Compound	Symmetry	Method	Cell parameter a [Å]	Unit-cell parameter b [Å]	Unit-cell parameter c [Å]	β angle [°]
ICl	P21/c	vdW-DF3-opt2	11.639	4.263	11.802	117.37